First-principles data

formula, symmetry, method, remark, Al5P2As3–Ga5P2As3 mixing energy (Imm2 endmembers as reference) [meV atom⁻¹]
monoclinic AlGa4P2As3, Cm, r2SCAN+D3(BJ), doubtful: it includes the strain energy of another functional's geometry, -3.397